Formula & Symmetry & Method & Remark & Result \\
\hline
Cu$_2$K$_2$S$_4$Th & C2/m, monoclinic & r2SCAN + spin-orbit coupling & The undoped crystal's own electrons and holes change the coefficient by 10 μV/K or more up to 10¹⁸ per cm³ at 900 K, and the second set's often at heavier doping and lower temperature too. Those values hang on the gap, and on giving electrons and holes the same relaxation time. r2SCAN usually makes a gap too narrow. HSE06 gives these bands a gap of 1.95 eV & S (undoped, τ ∝ 1/DOS, 600 K) -587 uV/K; S (undoped, τ ∝ 1/DOS, 900 K) -389 uV/K \\
FNdS & P4/nmm, tetragonal & r2SCAN + spin-orbit coupling & - & S (undoped, τ ∝ 1/DOS, 900 K) -874 uV/K \\
ordered In$_{0.25}$Al$_{0.75}$As & P$\bar{4}$3m, cubic & r2SCAN + spin-orbit coupling & - & S (undoped, τ ∝ 1/DOS, 900 K) -462 uV/K \\
Ag$_2$HgSe$_2$SiTe$_2$ & C2, monoclinic & r2SCAN + spin-orbit coupling & The undoped crystal's own electrons and holes change the coefficient by 10 μV/K or more up to 10¹⁸ per cm³ at 600 K and up to 10¹⁹ at 900 K, and the second set's often at heavier doping and lower temperature too. Those values, of which some even have their sign reversed, hang on the gap, and on giving electrons and holes the same relaxation time. r2SCAN usually makes a gap too narrow. HSE06 gives these bands a gap of 0.88 eV & S (undoped, τ ∝ 1/DOS, 300 K) -804 uV/K; S (undoped, τ ∝ 1/DOS, 600 K) -411 uV/K; S (undoped, τ ∝ 1/DOS, 900 K) -270 uV/K \\
AlCuS$_4$Zr & Imma, orthorhombic & r2SCAN + spin-orbit coupling & The undoped crystal's own electrons and holes change the coefficient by 10 μV/K or more up to 10¹⁸ per cm³ at 300 K, up to 10¹⁹ at 600 K and up to 10²⁰ at 900 K, and the second set's often at heavier doping and lower temperature too. Those values, of which some even have their sign reversed, hang on the gap, and on giving electrons and holes the same relaxation time. r2SCAN usually makes a gap too narrow. HSE06 gives these bands a gap of 0.86 eV & S (undoped, τ ∝ 1/DOS, 300 K) -361 uV/K; S (undoped, τ ∝ 1/DOS, 600 K) -196 uV/K; S (undoped, τ ∝ 1/DOS, 900 K) -140 uV/K \\
Cu$_2$S$_3$Sr$_2$ & C2/m, monoclinic & HSE06 + spin-orbit coupling & - & S (undoped, τ ∝ 1/DOS, 900 K) -830 uV/K \\
AsCdP & I2$_1$2$_1$2$_1$, orthorhombic & r2SCAN + spin-orbit coupling & The undoped crystal's own electrons and holes change the coefficient by 10 μV/K or more up to 10¹⁸ per cm³ at 900 K, and the second set's often at heavier doping and lower temperature too. Those values hang on the gap, and on giving electrons and holes the same relaxation time. r2SCAN usually makes a gap too narrow. HSE06 gives these bands a gap of 1.16 eV & S (undoped, τ ∝ 1/DOS, 600 K) -647 uV/K; S (undoped, τ ∝ 1/DOS, 900 K) -449 uV/K \\
alpha-Na2S2 & P-62m & HSE06 + spin-orbit coupling & - & S (undoped, τ ∝ 1/DOS, 900 K) -894 uV/K \\